Calculated properties

We ran HSE06-D3//r2SCAN+rVV10 on HNMe2 adsorbed on α-quartz SiO2(10-10) with 7.6 vicinal silanols per nm² (coverage 0.76 per nm², reacted: C2H8N (with H from the surface, unbound)) (remark: the same calculation in r2SCAN+rVV10 missed its lab check; other products may be lower) and found that its reaction energy for chemisorption from the gas, with reaction at the surface (negative = exothermic) is -1.00 eV.

When pyridine adsorbed on GaN(0001), with H on three in four of the top Ga atoms (coverage 0.95 per nm², reacted: C5H7N (with H2 from the surface, on Ga)) is calculated with ωB97M-V//r2SCAN+rVV10 (remark: not checked against measurements; the slab has an unscreened polarization field; other products may be lower), the reaction energy for chemisorption from the gas, with reaction at the surface (negative = exothermic) is -1.90 eV.

We ran HSE06-D3//r2SCAN+rVV10 on Ta(NtBu)(NEt2)3 adsorbed on hydroxylated β-Ga2O3(010), with 5.8 terminal OH and 5.8 bridging OH per nm² (coverage 0.49 per nm², reacted: TaC16H40N4 (with H from the surface, on O)) (remark: not checked against measurements; other products may be lower) and found that its reaction energy for chemisorption from the gas, with reaction at the surface (negative = exothermic) is -1.89 eV.

We ran rev-vdW-DF2//r2SCAN+rVV10 on F₂ adsorption on clean Ia-3 In₂O₃(111) (coverage 0.56 per nm², reacted: split into 2 × F (on In), 1 F-F bond opened) (remark: not checked against measurements; other products may be lower) and found that its reaction energy for chemisorption from the gas, with reaction at the surface (negative = exothermic) is -3.61 eV.

We ran r2SCAN+rVV10 on OH on the hydrogen-terminated diamond (111) surface (one H per top-layer C atom) (coverage 1.14 per nm², reacted: OH2 (with H from the surface, unbound)) (remark: not checked against measurements) and found that its reaction energy for chemisorption from the gas, with reaction at the surface (negative = exothermic) is -1.21 eV.

We ran rev-vdW-DF2//r2SCAN+rVV10 on SiH(NMe2)3 adsorbed on fluorinated rutile TiO2(110), with 5.2 terminal F and 5.2 bridging F per nm² (coverage 0.87 per nm², reacted: SiC6H19N3F (with F from the surface, unbound), 1 Si-H bond opened and 1 N-H bond formed) (remark: not checked against measurements; electrons probably enter the slab's conduction band, so it's sensitive to the cell and method; depends on the slab's thickness; the surface is metastable, as it has a lower form; other products may be lower) and found that its reaction energy for chemisorption from the gas, with reaction at the surface (negative = exothermic) is -3.17 eV.

When SiHCl3 adsorbed on bare wurtzite ZnO(10-10) (coverage 0.75 per nm², reacted: split into SiHCl2 (on O and Zn) and Cl (on Zn), 1 Si-Cl bond opened) is calculated with ωB97M-V//r2SCAN+rVV10 (remark: not checked against measurements; other products may be lower), the reaction energy for chemisorption from the gas, with reaction at the surface (negative = exothermic) is -2.94 eV.

When CO adsorbed on amorphous Si₃N₄ (F: 4.3 nm⁻², NH: 4.3 nm⁻²) (coverage 0.86 per nm², reacted: its C on 1 N and 1 Si, inserted into a surface bond, and in the surface 1 Si-N bond opened) is calculated with rev-vdW-DF2//r2SCAN+rVV10 (remark: not checked against measurements; one small patch, and a learned potential made the glass; the surface is metastable, as it has a lower form; other products may be lower), the reaction energy for chemisorption from the gas, with reaction at the surface (negative = exothermic) is -0.53 eV.

We ran RPBE on AsH₃ adsorbed on the clean Pd(111) surface (coverage 0.95 per nm², reacted: split into As (on Pd) and 3 × H (on Pd), 3 As-H bonds opened) (remark: the same calculation in r2SCAN+rVV10 missed its lab check; other products may be lower) and found that its reaction energy for chemisorption from the gas, with reaction at the surface (negative = exothermic) is -3.14 eV.

When acetic acid on the clean IrO₂(110) surface (coverage 0.83 per nm², reacted: split into C2H3O2 (on Ir) and H (on O), 1 O-H bond opened) is calculated with r2SCAN+rVV10 (remark: this method missed its lab check; the thin slab distorts; other products may be lower), the reaction energy for chemisorption from the gas, with reaction at the surface (negative = exothermic) is -3.93 eV.

We ran r2SCAN+rVV10 on W(NtBu)2(NMe2)2 adsorbed on bare AlN(10-10) (coverage 0.59 per nm², reacted: split into WC10H24N3 (on Al and N) and C2H6N (on Al), 1 W-N bond opened) (remark: not checked against measurements; other products may be lower) and found that its reaction energy for chemisorption from the gas, with reaction at the surface (negative = exothermic) is -5.21 eV.

We ran vdW-DF2 on clean ZrN(100) with adsorbed HBr (coverage 0.73 per nm², reacted: split into Br (on Zr) and H (on Zr), 1 Br-H bond opened) (remark: the same calculation in r2SCAN+rVV10 missed its lab check) and found that its reaction energy for chemisorption from the gas, with reaction at the surface (negative = exothermic) is -2.91 eV.